Simulation summary

1. platinum(II) sulfate (Cmcm, orthorhombic): r2SCAN+D3(BJ) calculated VBM–CBM gap 0.41 eV
2. ReS4Se2W2 (Cm, monoclinic), two-dimensional crystal, 2 layers: HSE06+D3(BJ) near-Fermi-level density of states (DOS, window half-width ≈ 0.2 eV) 0.241 states/eV per atom